1. F/Ge(110) at a coverage of one F on every top-layer Ge atom, etch step (*Ge)(*GeF)GeF2 + HCl(g) → (*Ge)GeClF2 + *GeHF (HCl breaking the Ge-Ge chain bond; once the site has reacted with 1 F2), A_cell = 1.36 nm²: rev-vdW-DF2//r2SCAN+rVV10 (remark: r2SCAN+rVV10 missed its lab check on barriers) activation energy E_a with respect to the adsorbed reactant state 0.94 eV, barrier height relative to the separated reactants 0.59 eV, reverse activation barrier 0.82 eV
2. Si(100)-(2×1), with one H on each dimer atom, reaction Si-H* + SiH2(NHtBu)2 → Si-SiH2(NHtBu)* + tBuNH2 (ligand exchange on a hydrogen-ended surface), 1.18 nm² cell: HSE06-D3(BJ)//r2SCAN+rVV10 with a ωB97M-V cluster correction (remark: not checked against measurements; a lower path may exist; crowded by its periodic images; the saddle may be that of another motion) reaction barrier with respect to the adsorbed initial state 1.43 eV, E_TS relative to the separated reactants 0.75 eV, backward barrier from an intermediate 0.89 eV, overall barrier height including desorption, max(E_j − E_i) over all states i and later states j 1.43 eV
3. β-Si₃N₄(0001) slab with 6.0 NH₂ and 6.0 NH surface sites per nm², reaction N-H* + Al(OMe)3 → N-Al(OMe)2* + MeOH (first ligand exchange), A_cell = 1.50 nm²: r2SCAN+rVV10 (remark: this method missed its lab check on barriers; a higher saddle may lie on the way; a lower path may exist) reaction barrier with respect to the adsorbed initial state 1.45 eV, E_TS relative to the separated reactants -0.69 eV, ΔE‡_rev (adsorbed products → TS) 0.71 eV
4. α-cristobalite SiO2(101) with 4.9 single silanols per nm², reaction O-GaMe2* + OH → O-GaMe(CH2)* + H2O (hydrogen abstraction by a radical; following O-H* + GaMe3 → O-GaMe2* + CH4; the grafted Ga is bonded to one O and one OH of the surface), 1.63 nm² cell: HSE06-D3(BJ)//r2SCAN+rVV10 (remark: not checked against measurements; a lower path may exist; depends by tenths of an eV on whether the radical is hydrogen-bonded; depends on whether the radical takes a hydrogen bond; the saddle may be that of another motion) reaction barrier with respect to the adsorbed initial state 0.34 eV, E_TS relative to the separated reactants -0.19 eV, ΔE‡_rev (adsorbed products → TS) 0.73 eV